First-principles data

| Formula | Space group | Functional | Remark | Energy relative to the composition-weighted average of BaO and SrO in their Fm-3m forms [meV atom⁻¹] |
|---|---|---|---|---|
| tetragonal BaSrO2 | No. 123 | MACE-MPA-0 (machine-learned potential) | doubtful: the cell and its end members may not have kept one structure | 49.95 |